amorphous HfO2 with 6.7×10¹⁴ OH/cm², (cyclopentadienyl)indium adsorbed on a full inhibitor layer of (dimethylamino)trimethylsilane (bound by SiMe3(NMe2) + H* → SiC3H9* + C2H7N; 2.5 per nm²), in-plane cell area 1.19 nm², pressure of the gas 10 Pa; transition-state theory on optB88-vdW//r2SCAN+rVV10 (remark: not checked against measurements; one patch of a glass that a learned potential made; with estimated vibrations); log10 of the equilibrium fractional coverage by the intact molecule, ignoring reactions (250 °C) -5.2
bare Ru(10-10) slab, bis(ethylcyclopentadienyl)ruthenium adsorbed on a full inhibitor layer of (dimethylamino)trimethylsilane (bound by SiMe3(NMe2) → SiC5H14N* + ½ H2; 2.2 per nm²), less one molecule per cell,, in-plane cell area 0.92 nm², pressure of the gas 10 Pa; transition-state theory on rev-vdW-DF2//r2SCAN+rVV10 (remark: not checked against measurements; crowded by its periodic images; its electronic state is in doubt; r2SCAN+rVV10's magnetism here may be an artefact; with estimated vibrations); log10 of the equilibrium fractional coverage by the intact molecule, ignoring reactions (250 °C) -4.2
bare W(110), MoF6 adsorbed on a full inhibitor layer of butanal (bound by butanal → C4H7O* + ½ H2; 4.0 per nm²), 1.48 nm² cell, gas at 10 Pa; transition-state theory on rev-vdW-DF2//r2SCAN+rVV10 (remark: not checked against measurements; the adsorbed precursor is ionized, so this holds only at about one per cell; with estimated vibrations); log10 of the equilibrium fractional coverage by the intact molecule, ignoring reactions (400 °C) -5.6
bare Cu(111) slab, bis(acetylacetonato)dicarbonylruthenium adsorbed on a full inhibitor layer of aniline (bound by aniline → C6H6N* + ½ H2; 5.4 per nm²), in-plane cell area 1.48 nm², pressure of the gas 10 Pa; transition-state theory on rev-vdW-DF2//r2SCAN+rVV10 (remark: not checked against measurements; with estimated vibrations); log10 of the equilibrium fractional coverage by the intact molecule, ignoring reactions (250 °C) -11.3